Q: What does r2SCAN give for an O atom (bonded to 1 In and 3 Zn; 3.18 Å from the defect) at an O vacancy (charge +2; the missing O was bonded to 2 In and 2 Zn; nearest metals Zn at 2.0 Å, In at 2.4 Å, In at 2.4 Å, Zn at 3.0 Å and Ga at 3.4 Å) in amorphous InGaZnO_x (In/Ga/Zn molar ratio 1/1/2) (remark: not checked against measurements; a learned potential made the glass; includes a lasting rearrangement of the glass; without the cell's charged background, about 0.2 eV higher per unit of positive charge; with the core hole its sign may differ)?
A: The O 1s XPS binding energy shift (initial-state approximation) referenced to the mean of all O sites in the defect-free film is 0.62 eV and the ΔEB(O 1s, initial state) with respect to the same site in the defect-free cell is 0.20 eV.

Q: What does r2SCAN give for an O atom (bonded to 2 In and 2 Zn; 3.82 Å from the defect) at an O vacancy (charge +2; the missing O was bonded to 3 In; nearest metals In at 1.9 Å, In at 2.3 Å, In at 2.3 Å, Ga at 3.0 Å and Ga at 3.5 Å) in non-crystalline InGaZnO4 formed by cooling at 3 kelvin per picosecond (remark: not checked against measurements; a learned potential made the glass; without the cell's charged background, about 0.2 eV higher per unit of positive charge; with the core hole its sign may differ)?
A: The O 1s XPS binding energy shift (initial-state approximation) referenced to the mean of all O sites in the defect-free film is 0.65 eV and the ΔEB(O 1s, initial state) with respect to the same site in the defect-free cell is 0.28 eV.

Q: What does r2SCAN give for an O atom (bonded to 3 Ga; 2.29 Å from the defect) at an O vacancy holding one H (charge +1; as H on metal; the missing O was bonded to 3 Ga; nearest metals Ga at 1.8 Å, Ga at 1.9 Å, Ga at 2.4 Å, Ga at 3.3 Å and Ga at 3.6 Å) in amorphous Ga2O3 (remark: not checked against measurements; a learned potential made the glass; without the cell's charged background, about 0.2 eV higher per unit of positive charge; with the core hole its sign may differ)?
A: The O 1s XPS binding energy shift (initial-state approximation) referenced to the mean of all O sites in the defect-free film is 0.60 eV and the ΔEB(O 1s, initial state) with respect to the same site in the defect-free cell is 0.75 eV.

Q: What does r2SCAN give for an O atom (bonded to 1 In and 2 Zn; 3.52 Å from the defect) at an O vacancy holding one H (charge +1; as H on metal; the missing O was bonded to 1 In, 1 Ga and 1 Zn; nearest metals Ga at 1.6 Å, Zn at 2.0 Å, In at 2.4 Å, Zn at 3.5 Å and Zn at 3.7 Å) in amorphous InGaZnO_x (In/Ga/Zn molar ratio 2/1/2) (remark: not checked against measurements; a learned potential made the glass; without the cell's charged background, about 0.2 eV higher per unit of positive charge; with the core hole its sign may differ)?
A: The O 1s XPS binding energy shift (initial-state approximation) referenced to the mean of all O sites in the defect-free film is -0.54 eV and the ΔEB(O 1s, initial state) with respect to the same site in the defect-free cell is -0.16 eV.

Q: What does r2SCAN give for an O atom (bonded to 1 In and 3 Zn; 3.04 Å from the defect) at an O vacancy (charge 0; the missing O was bonded to 2 In, 1 Ga and 1 Zn; nearest metals Ga at 1.8 Å, In at 2.1 Å, In at 2.1 Å, Zn at 2.5 Å and Ga at 3.5 Å) in amorphous InGaZnO_x (In/Ga/Zn molar ratio 5/1/3) (remark: not checked against measurements; a learned potential made the glass; with the core hole its sign may differ)?
A: The O 1s XPS binding energy shift (initial-state approximation) referenced to the mean of all O sites in the defect-free film is -0.04 eV and the ΔEB(O 1s, initial state) with respect to the same site in the defect-free cell is 0.23 eV.

Q: What does r2SCAN give for an O atom (bonded to 4 In; 2.94 Å from the defect) at interstitial H (charge -1; as a hydroxyl; nearest metals In at 2.6 Å, In at 2.7 Å, In at 2.8 Å, In at 2.9 Å and In at 2.9 Å) in amorphous In-Zn-O with In:Zn = 5:1 (remark: not checked against measurements; a learned potential made the glass; it may ionize in a larger cell; metals trap two of the electrons, and in HSE06 such forms are almost never as stable as charge +1; includes a lasting rearrangement of the glass; without the cell's charged background, about 0.2 eV higher per unit of positive charge; with the core hole its sign may differ)?
A: The O 1s XPS binding energy shift (initial-state approximation) referenced to the mean of all O sites in the defect-free film is 0.32 eV and the ΔEB(O 1s, initial state) with respect to the same site in the defect-free cell is -0.37 eV.

Q: What does r2SCAN give for an O atom (bonded to 1 In, 1 Ga and 1 Zn; 3.46 Å from the defect) at an O vacancy (charge +2; the missing O was bonded to 1 In, 2 Ga and 1 Zn; nearest metals Zn at 2.3 Å, In at 2.6 Å, Ga at 2.8 Å, Ga at 2.9 Å and Ga at 3.1 Å) in amorphous InGaZnO_x (In/Ga/Zn molar ratio 1/3/6) (remark: not checked against measurements; a learned potential made the glass; without the cell's charged background, about 0.2 eV higher per unit of positive charge; with the core hole its sign may differ)?
A: The O 1s XPS binding energy shift (initial-state approximation) referenced to the mean of all O sites in the defect-free film is -0.54 eV and the ΔEB(O 1s, initial state) with respect to the same site in the defect-free cell is -0.24 eV.

Task: estimate the r2SCAN result for an O atom (bonded to 1 In, 1 Ga and 2 Zn; 3.56 Å from the defect) at an O vacancy holding one H (charge +1; as H on metal; the missing O was bonded to 2 In and 1 Zn; nearest metals In at 1.9 Å, In at 2.2 Å, Zn at 3.0 Å, Ga at 3.2 Å and In at 3.7 Å) in amorphous InGaZnO_x (In/Ga/Zn molar ratio 3/1/1) (remark: not checked against measurements; a learned potential made the glass; includes a lasting rearrangement of the glass; without the cell's charged background, about 0.2 eV higher per unit of positive charge; with the core hole its sign may differ).
Answer: O 1s XPS binding energy shift (initial-state approximation) referenced to the mean of all O sites in the defect-free film 0.83 eV and ΔEB(O 1s, initial state) with respect to the same site in the defect-free cell 0.36 eV

Q: What does r2SCAN give for an O atom (bonded to 1 Ga and 2 Zn; 3.77 Å from the defect) at an O vacancy (charge 0; the missing O was bonded to 1 Ga and 3 Zn; nearest metals Ga at 1.6 Å, Zn at 1.8 Å, Zn at 2.5 Å, Zn at 2.7 Å and Ga at 3.6 Å) in amorphous Ga-Zn-O with Ga:Zn = 1:1 (remark: not checked against measurements; a learned potential made the glass; with the core hole its sign may differ)?
A: The O 1s XPS binding energy shift (initial-state approximation) referenced to the mean of all O sites in the defect-free film is -0.33 eV and the ΔEB(O 1s, initial state) with respect to the same site in the defect-free cell is 0.19 eV.

Task: estimate the r2SCAN result for an O atom (bonded to 3 In; 3.61 Å from the defect) at an O vacancy holding one H (charge +1; as H on metal; the missing O was bonded to 4 In; nearest metals In at 2.0 Å, In at 2.1 Å, In at 2.2 Å, In at 2.8 Å and In at 3.7 Å) in amorphous In-Ga-Zn oxide (In:Ga:Zn = 4:1:1) (remark: not checked against measurements; a learned potential made the glass; without the cell's charged background, about 0.2 eV higher per unit of positive charge; with the core hole its sign may differ).
Answer: O 1s XPS binding energy shift (initial-state approximation) referenced to the mean of all O sites in the defect-free film -0.16 eV and ΔEB(O 1s, initial state) with respect to the same site in the defect-free cell 0.04 eV

Task: estimate the r2SCAN result for an O atom (bonded to 2 In, 1 Ga and 1 Zn; 2.66 Å from the defect) at an O vacancy (charge 0; the missing O was bonded to 1 In and 2 Ga; nearest metals Ga at 1.6 Å, Ga at 1.6 Å, In at 2.1 Å, Zn at 3.2 Å and In at 3.2 Å) in amorphous In-Ga-Zn oxide (In:Ga:Zn = 2:1:1) (remark: not checked against measurements; a learned potential made the glass; with the core hole its sign may differ).
Answer: O 1s XPS binding energy shift (initial-state approximation) referenced to the mean of all O sites in the defect-free film 0.34 eV and ΔEB(O 1s, initial state) with respect to the same site in the defect-free cell -0.03 eV

Task: estimate the r2SCAN result for an O atom (bonded to 4 In; 2.79 Å from the defect) at interstitial H (charge -1; as a hydroxyl; nearest metals In at 2.6 Å, In at 2.7 Å, In at 2.7 Å, In at 2.8 Å and In at 2.9 Å) in amorphous In-Ga-Zn oxide (In:Ga:Zn = 10:1:1) (remark: not checked against measurements; a learned potential made the glass; it may ionize in a larger cell; metals trap two of the electrons, and in HSE06 such forms are almost never as stable as charge +1; without the cell's charged background, about 0.2 eV higher per unit of positive charge; with the core hole its sign may differ).
Answer: O 1s XPS binding energy shift (initial-state approximation) referenced to the mean of all O sites in the defect-free film -0.15 eV and ΔEB(O 1s, initial state) with respect to the same site in the defect-free cell -0.10 eV

Q: What does r2SCAN give for an O atom (bonded to 2 Ga and 1 Zn; 2.79 Å from the defect) at an O vacancy holding two H (charge +2; as one H on metal and a hydroxyl; the missing O was bonded to 2 Ga and 1 Zn; nearest metals Ga at 1.9 Å, Ga at 2.0 Å, Zn at 2.9 Å, Ga at 3.3 Å and Ga at 3.3 Å) in amorphous InGaZnO_x (In/Ga/Zn molar ratio 1/3/2) (remark: not checked against measurements; a learned potential made the glass; without the cell's charged background, about 0.2 eV higher per unit of positive charge; with the core hole its sign may differ)?
A: The O 1s XPS binding energy shift (initial-state approximation) referenced to the mean of all O sites in the defect-free film is 0.43 eV and the ΔEB(O 1s, initial state) with respect to the same site in the defect-free cell is 0.37 eV.

Q: What does r2SCAN give for an O atom (bonded to 3 In and 1 Ga; to 2 In and 1 Ga without the defect; 2.85 Å from the defect) at an O vacancy (charge 0; the missing O was bonded to 1 In, 1 Ga and 1 Zn; nearest metals In at 1.4 Å, Zn at 1.9 Å, Zn at 2.7 Å, Ga at 3.1 Å and In at 3.4 Å) in amorphous InGaZnO_x (In/Ga/Zn molar ratio 4/2/3) (remark: not checked against measurements; a learned potential made the glass; with the core hole its sign may differ)?
A: The O 1s XPS binding energy shift (initial-state approximation) referenced to the mean of all O sites in the defect-free film is 0.44 eV and the ΔEB(O 1s, initial state) with respect to the same site in the defect-free cell is 0.23 eV.

Q: What does r2SCAN give for an O atom (bonded to 1 In and 2 Zn; to 2 In and 2 Zn without the defect; 3.49 Å from the defect) at an O vacancy holding one H (charge -1; as H on metal; the missing O was bonded to 1 In, 1 Ga and 1 Zn; nearest metals In at 1.7 Å, In at 2.0 Å, In at 2.3 Å, Zn at 2.3 Å and Zn at 3.7 Å) in amorphous InGaZnO_x (In/Ga/Zn molar ratio 5/1/6) (remark: not checked against measurements; a learned potential made the glass; the structure isn't a minimum in HSE06; metals trap two of the electrons, and in HSE06 such forms are almost never as stable as charge +1; without the cell's charged background, about 0.2 eV higher per unit of positive charge; with the core hole its sign may differ)?
A: The O 1s XPS binding energy shift (initial-state approximation) referenced to the mean of all O sites in the defect-free film is 0.08 eV and the ΔEB(O 1s, initial state) with respect to the same site in the defect-free cell is -0.35 eV.

Task: estimate the r2SCAN result for an O atom (bonded to 1 In and 3 Zn; 2.90 Å from the defect) at interstitial H (charge -1; as H on metal; nearest metals In at 1.8 Å, Ga at 2.2 Å, Zn at 2.3 Å, In at 3.1 Å and In at 3.3 Å) in amorphous In-Ga-Zn oxide (In:Ga:Zn = 3:1:2) (remark: not checked against measurements; a learned potential made the glass; usually not the lowest form at this charge; without the cell's charged background, about 0.2 eV higher per unit of positive charge; with the core hole its sign may differ).
Answer: O 1s XPS binding energy shift (initial-state approximation) referenced to the mean of all O sites in the defect-free film 0.00 eV and ΔEB(O 1s, initial state) with respect to the same site in the defect-free cell -0.12 eV